DFT results

## rhombohedral ordered Mg0.8Zn0.2Se [R-3m, No. 166]
N12 results
strong-absorption edge at α = 10 × 10⁴ cm⁻¹: 2.910 eV
R(589 nm): 27.86 %
589 nm refractive index: 3.235
k at 589 nm: 0.053
193 nm refractive index: 2.189
k at 193 nm: 2.254